DFT results

tetragonal Ni7CuN2 [P4/mmm], at the lattice parameters of Mn7CuN2 by LAK => DOS within ~0.2 eV of E_F 1.087 states/eV per atom, spin polarization near E_F -75.56 %, maximum local spin moment 1.046 μB
trigonal Zr3NbAl2C2 [P3m1], biaxially strained by +1% in the (0001) plane by BEEF-vdW => DOS within ~0.2 eV of E_F 0.389 states/eV per atom, E_strain 2.600 meV per atom, mean biaxial stress (tension positive) 2.550 GPa
monoclinic Ga4Se3S2 [C2/m] by r2SCAN meta-GGA => DOS within ~0.2 eV of E_F 0.188 states/eV per atom
tetragonal LaIrGa5 [P4/mmm] by LAK => DOS within ~0.2 eV of E_F 0.274 states/eV per atom
monoclinic Ir4BSi [C2/m] by HSE06 hybrid DFT => DOS within ~0.2 eV of E_F 0.358 states/eV per atom
Sc5RhAu4 [P4/mmm], on the lattice of Sc5RhPd4 by DFT (PBEsol) => DOS within ~0.2 eV of E_F 0.726 states/eV per atom
rhombohedral Ta4Ge3P [R-3m] by WC => DOS within ~0.2 eV of E_F 0.379 states/eV per atom
orthorhombic Ru2CoNiSi4 [Cmmm], under biaxial strain of +1.5% in the (010) plane, other dimensions fixed by DFT (PBEsol) (remark: doubtful: the average over energy may be far from the value at the Fermi level itself, and can even change the other way) => DOS within ~0.2 eV of E_F 0.679 states/eV per atom
Ca2TiSnPN3 [Pm], -1.2% biaxial strain in the (001) plane by SOGGA => DOS within ~0.2 eV of E_F 0.069 states/eV per atom
monoclinic TaPtS4 [P2/m] by r2SCAN meta-GGA => DOS within ~0.2 eV of E_F 0.532 states/eV per atom
rhombohedral Ti2V2C3 [R3m], under 3 GPa by MS0 (remark: doubtful: the average over energy may be far from the value at the Fermi level itself, and can even change the other way) => DOS within ~0.2 eV of E_F 0.380 states/eV per atom
orthorhombic Cu2SnGeO6 [Pmm2], under biaxial strain of -1.5% in the (001) plane, other dimensions fixed by DFT-LDA => DOS within ~0.2 eV of E_F 0.470 states/eV per atom
orthorhombic CuZnGa2 [Cmcm], under biaxial strain of -3% in the (010) plane, other dimensions fixed by HSE06 hybrid DFT => DOS within ~0.2 eV of E_F 0.234 states/eV per atom, E_strain 16.94 meV per atom, mean biaxial stress (tension positive) -5.809 GPa
Au6PbBi [Pmm2] by AM05 => DOS within ~0.2 eV of E_F 0.314 states/eV per atom
tetragonal Au2InBi [P4/mmm], -0.75% [100] uniaxial strain by r2SCAN meta-GGA => DOS within ~0.2 eV of E_F 0.420 states/eV per atom, mean carrier speed at the Fermi energy 10.32 10⁵ m/s, E_strain 0.141 meV per atom, uniaxial tensile stress (negative in compression) -0.117 GPa
cubic Au2CoSn [F-43m] by HISS => DOS within ~0.2 eV of E_F 0.171 states/eV per atom, spin polarization near E_F -0.88 %, maximum local spin moment 2.009 μB
tetragonal Li3BiTe4 [I4/mmm] by DFT-LDA => DOS within ~0.2 eV of E_F 0.915 states/eV per atom
hexagonal Ba2Zn2GeSn [P-6m2], +3% [0001] uniaxial strain by DFT (PBEsol) => DOS within ~0.2 eV of E_F 0.353 states/eV per atom, uniaxial tensile stress (negative in compression) 1.728 GPa
tetragonal SrAu2In2 [P4/nmm] by HSE12s => DOS within ~0.2 eV of E_F 0.408 states/eV per atom
Ti2Ga [Cmcm], +3% shear strain between [001] and [100] by DFT (PBEsol) (remark: doubtful: the average over energy may be far from the value at the Fermi level itself, and can even change the other way) => DOS within ~0.2 eV of E_F 0.997 states/eV per atom
tetragonal ditantalum silicide (Ta2Si) [I4/mcm], +1.6% [100] uniaxial strain by HSE06 hybrid DFT => DOS within ~0.2 eV of E_F 0.378 states/eV per atom, E_strain 2.737 meV per atom, uniaxial tensile stress (negative in compression) 3.707 GPa
tetragonal CuAl8 [I4/mmm] by HISS => DOS within ~0.2 eV of E_F 0.272 states/eV per atom
trigonal Co3PdNi2 [P3m1] by r2SCAN meta-GGA => DOS within ~0.2 eV of E_F 0.901 states/eV per atom, spin polarization near E_F -68.00 %, maximum local spin moment 1.981 μB
Cu5Hg2Al [I4/mmm] by DFT-LDA => DOS within ~0.2 eV of E_F 0.248 states/eV per atom